Simulation summary

When the (112̄1) surface of ZnMgY (P6̄2m, #189) is calculated with r²SCAN, the surface formation energy is 1.1 J/m^2.
We ran r²SCAN on Sc₂SbTe (P6₃/mmc, #194) and found that its rigidity modulus is 41 GPa and its elastic modulus is 104 GPa.
We ran r²SCAN on InZn₂AgS₄ (I4̄2m, #121) and found that its lowest antisite pair formation energy is 0.24 eV.
We ran r²SCAN+rVV10 on Cu₁₅Mg₈Ge₈MoTe₃₂ (I4̄, #82) and found that its calculated density is 5.42 g/cm³, its decomposition energy (negative if stable) is 81 meV per atom, its cohesive energy is 3.32 eV/atom and its total DOS at the Fermi energy is 0.19 per eV per atom.
We ran the filling of voids (r²SCAN) on monoclinic aluminum niobate (C2/m, #12) (element: Li) and found that its lithium uptake in atoms per formula unit is 1.
We ran LDA on Zr₃Y₂Ge₄ (Pnma, #62) and found that its formation enthalpy is -1.0 eV/atom.
We ran RPA on RPBE's orbitals, for r²SCAN's lowest face on CaZrSb (P4/nmm) and found that its surface energy γ (RPA) is 0.58 J/m^2.
When an Ir-for-Hg substitution in In₂HgCu₂S₅ (Cm, #8) is calculated with r²SCAN, against HSE06's band edges, the depth of the donor charge transition level from the CBM is 0.14 eV, the energy separation between the deepest defect level and the nearest band edge is 0.24 eV, the defect luminescence band maximum is 0.37 eV and the classical capture barrier height in the configuration coordinate diagram is 0.25 eV.
When the (100) surface of cubic zirconium vanadate (Pa3̄, #205) (on: cation) is calculated with r²SCAN+U, the energy change upon H₂O adsorption on a metal or metalloid ion is -1.02 eV, the energy change upon NH₃ adsorption on a metal or metalloid ion is -1.34 eV and the ΔΔE_ads(H₂O − NH₃) at a metal/metalloid ion site is 0.32 eV.
We ran r²SCAN on Ta3Sn (Pm-3n) and found that its total magnetic moment per atom is 0.0 μB/atom.
We ran vdW-DF-cx on rhombohedral Bi2Te3 (R-3m) and found that its formation enthalpy is -0.2 eV/atom. When it is measured, the formation enthalpy is -77.38 kJ/mol (273 K, metal solution calorimetry).
We ran r²SCAN on Sc₃YO₆ (Ia3̄, #206) and found that its total magnetic moment per atom is 0.0 μB/atom.
We ran r²SCAN on In2Ge2O7 (Fd-3m) and found that its band gap temperature coefficient near 300 K at fixed lattice (r2SCAN phonons) is -0.630 meV/K.
We ran r²SCAN on In₂Ir₂La (P4/nmm, #129) and found that its formation enthalpy is -0.5 eV/atom.
When the (011̄2) surface of CoNiTe₂ (P3̄m1, #164) is calculated with r²SCAN, the adsorption energy of H₂O calculated with the r²SCAN functional is -0.12 eV, the adsorption energy of NH₃ calculated with the r²SCAN functional is -0.40 eV and the E_ads(H₂O) − E_ads(NH₃) (r2SCAN) is 0.281 eV.
When GaFe₁₄Mn (Pm3̄m, #221) is calculated with r²SCAN, the rigidity modulus is 84 GPa and the elastic modulus is 214 GPa.
When a neutral O vacancy in TiHf₂O₆ (Pbcn, #60) (μ_O at the O-rich limit) is calculated with r²SCAN, the E_f is 6.3 eV.
We ran r²SCAN+rVV10 on CoFe₆Si (P4/mmm, #123) and found that its rigidity modulus is 91 GPa and its elastic modulus is 236 GPa.
When the (001) surface of Cd₃Ag₅ (C2/m, #12) is calculated with r²SCAN+rVV10, the surface formation energy is 1.2 J/m^2.
When Ta44PdB90 (C2/m) is calculated with r²SCAN, the atomic volume is 9 Å³ per atom.
We ran r²SCAN on the (100) surface of double perovskite CaBa₂TeO₆ and found that its surface formation energy is 1.2 J/m^2.
We ran r²SCANh on PdAu8Sc7S16 (C2/m) and found that its total magnetic moment per atom is 0.0 μB/atom.
We ran r²SCAN+rVV10 on a neutral Te vacancy in IST (In₃SbTe₂) (Immm, #71) and found that its total magnetic moment change ΔM upon vacancy formation is 0.00 Bohr magnetons.
When C11b tungsten disilicide is calculated with r²SCAN, from the Fermi surface, the ⟨ωp⟩ is 2.73 eV. In experiments on it, the plasma energy is 1.7 eV (in the basal plane, optical).